DFT results

rev-vdW-DF2 predicts that the band of the bend of OH bonded to Ru (one mode per cell) at the reacting site after the step O-Ru(C5H5)* + H2O + H2O → O-Ru(OH)* + CpH + H2O (earlier: RuCp2 binds at O-H and loses Cp as CpH) on hydroxylated α-cristobalite SiO₂(101) (single silanols, 4.9 OH/nm²) (1.6 nm² supercell) (remark: not checked against measurements; the product may have lower forms) has an infrared intensity I⊥ (per cell, field perpendicular to the surface plane) of 9.0 km/mol.